First-principles data

Q: What does r2SCAN give for LaYRh2Ge4 (Immm)?
A: The principal EFG component Vzz at the La site is 7.34 ×10²¹ V/m², the asymmetry parameter of the electric field gradient at La is 0.92, the magnitude of the La quadrupole coupling constant is 36.6 MHz, the highest ν_NQR(La) is 7.11 MHz, the principal EFG component Vzz at the Y site is -2.45 ×10²¹ V/m² and the asymmetry parameter of the electric field gradient at Y is 0.16.

Q: What does r²SCAN+rVV10 give for La4MnSe7 (Cm)?
A: The electron effective mass for density of states calculations is 0.76 mₑ, the 300 K effective density of conduction-band states NC is 1.7e+19 per cm³, the energy distance to the next-lowest conduction band with the same spin orientation is 0.33 eV, the effective mass of a hole (m*h) is 3.4 mₑ, the hole density-of-states effective mass is 3.9 mₑ and the effective valence band density of states (300 K) is 1.9e+20 per cm³.

Task: estimate the r2SCAN result for the 151Eu nuclear gamma resonance (NGR) spectrum of orthorhombic perovskite EuNbO3.
Answer: chemical isomer shift of europium with respect to EuF3 -13.2 mm/s, Eu quadrupole coupling constant -7.91 mm/s, principal EFG component Vzz at the Eu site -6.30 ×10²¹ V/m² and asymmetry parameter of the electric field gradient at Eu 0.48

Q: What does r²SCAN+rVV10 give for TlAgPu2Cl8 (P2/m)?
A: The effective electron mass in the b direction is 33 mₑ and the me* (9° from [100]) is 42 mₑ.